Calculated properties

Calculations on RhO adsorbed on the Rh (111) facet with rev-vdW-DF2 yield a shortest Rh-Rh bond length at the adsorbate/surface interface of 2.44 angstrom, a shortest interfacial O–Rh bond, adsorbate O to surface Rh of 1.99 angstrom and a Rh-O bond length of the adsorbed species of 1.97 angstrom.